* NbMo6 (10-10) surface (R-3), 6.8 Å film: DFT-HSE06 DOS within ~0.2 eV of EF 0.782 states/eV per atom
* Mg4GaSn (P4/mmm), (101) surface, 7.6 Å film: DFT-PBEsol DOS within ~0.2 eV of EF 0.534 states/eV per atom
* Ta3Cr (110) surface (P4/mmm), 4.5 Å film: MS0 (remark: doubtful) DOS within ~0.2 eV of EF 1.442 states/eV per atom
* Mg2FeGa3 (10-10) surface (P6_3/mmc), 4.5 Å film: PBEsol+SOC DOS within ~0.2 eV of EF 0.661 states/eV per atom, largest atomic spin magnetic moment 1.924 μ_B, largest magnitude of the atomic orbital moment μL 0.081 μ_B
* Cr2AgS4 (C2/m): DFT (LDA) DOS within ~0.2 eV of EF 0.454 states/eV per atom, spin polarization ratio near the Fermi energy 88.89 %, largest atomic spin magnetic moment 2.570 μ_B
* InGa4Bi (P6/mmm): DFT-PBEsol (remark: doubtful) DOS within ~0.2 eV of EF 0.343 states/eV per atom
* Mn2CoSn (110) surface (F-43m), 4.2 Å film: DFT-HSE06 DOS within ~0.2 eV of EF 0.332 states/eV per atom, spin polarization ratio near the Fermi energy -43.51 %, largest atomic spin magnetic moment 4.182 μ_B
* Sr2Ag2Ge, slab model of the (010) surface, about 12 Å thick (on the ordered crystal's own axes), with Au for the outermost Ag: DFT-HSE06 DOS within ~0.2 eV of EF 0.349 states/eV per atom
* Fe2Ni5 (C2/m): DFT-PBEsol DOS within ~0.2 eV of EF 1.049 states/eV per atom, spin polarization ratio near the Fermi energy -67.08 %, largest atomic spin magnetic moment 2.573 μ_B
* Ru2NiAl3 (101) surface (P4/mmm), 8.4 Å film: DFT-PBEsol DOS within ~0.2 eV of EF 0.649 states/eV per atom
* ZrTe2 (zirconium(IV) telluride) (C2/m), (010) surface plane, 11.6 Å film: DFT-PBEsol DOS within ~0.2 eV of EF 0.309 states/eV per atom
* Ca2Pt2Sn (Immm), (100) surface, 8.9 Å film: DFT-r2SCAN DOS within ~0.2 eV of EF 0.624 states/eV per atom